Compound & Case & Theory & Remark & Energy of removal at the most favourable site found, using surface ligands where any are needed [eV] \\
\hline
Cl/Cu(111) with 4.6 Cl atoms nm⁻² adsorbed on the originally clean surface & removal of one surface atom as CuCl2(g), 0.66 nm² cell & r2SCAN+rVV10 & not checked against measurements; an upper bound & 5.19 \\
H-passivated Si(111) (one H per top Si atom) in which 5.2 H/nm² have been swapped for Br & removal of one surface atom as SiBr4(g), 1.15 nm² cell & rev-vdW-DF2//r2SCAN+rVV10 & not checked against measurements; an upper bound & 6.64 \\
initially bare Si0.5Ge0.5(100), with buckled dimers (p(2×2)), after adsorbing 6.5 HF per nm² & removal of one surface atom as GeF4(g), 1.23 nm² cell & HSE06//r2SCAN+rVV10 & not checked against measurements; a rebuilt layer, which a real surface needn't reach; an upper bound; one random arrangement of the alloy & 6.07 \\
m-HfO$_{2}$($\bar{1}$11), clean before modification, with 1.5 O nm⁻² converted to 2 Cl each & removal of one surface atom as HfCl4(g), 1.31 nm² cell & HSE06//r2SCAN+rVV10 & not checked against measurements; an upper bound & 6.81 \\
H/Mo(110) with 14.3 H atoms nm⁻² adsorbed on the originally clean surface & removal of one surface atom as Mo(g), 0.84 nm² cell & RPBE//r2SCAN+rVV10 & not checked against measurements; an upper bound & 7.13 \\
Cl/Al(100) with 6.3 Cl atoms nm⁻² adsorbed on the originally clean surface & removal of one surface atom as AlCl2(g), 1.27 nm² cell & r2SCAN+rVV10 & not checked against measurements; a rebuilt layer, which a real surface needn't reach; an upper bound & 2.54 \\
initially bare InP(110), after adsorbing 2.7 Cl per nm² & removal of one surface atom as InCl(g), 1.47 nm² cell & rev-vdW-DF2//r2SCAN+rVV10 & not checked against measurements; a rebuilt layer, which a real surface needn't reach; an upper bound & 1.93 \\
AlN(0001), with NH2 on three in four of the top Al atoms and NH3 on the rest, after adsorbing 4.0 HF per nm² & removal of one surface atom as NH3(g), 1.00 nm² cell & rev-vdW-DF2//r2SCAN+rVV10 & not checked against measurements; an upper bound; the polar slab has an unscreened field & 0.39 \\
initially clean TiN(100) with 1.4 nm⁻² N exchanged for O & removal of one surface atom as Ti(g), 0.71 nm² cell & rev-vdW-DF2//r2SCAN+rVV10 & not checked against measurements; an upper bound & 8.59 \\
surface of amorphous InGaZnO$_{4}$, initially clean, with HBr adsorbed at an areal density of 1.7 nm⁻² & removal of one surface atom as H2O(g), 1.16 nm² cell & RPBE//r2SCAN+rVV10 & not checked against measurements; a rebuilt layer, which a real surface needn't reach; an upper bound; one patch of a glass that a learned potential made & 1.57 \\
initially bare cubic TaN(100), after adsorbing 20.8 Cl per nm² & removal of one surface atom as TaCl(g), 0.77 nm² cell & rev-vdW-DF2//r2SCAN+rVV10 & not checked against measurements; a rebuilt layer, which a real surface needn't reach; an upper bound; r2SCAN+rVV10's magnetism here may be an artefact; the slab may be too thin; the starting surface has a lower form & 7.41 \\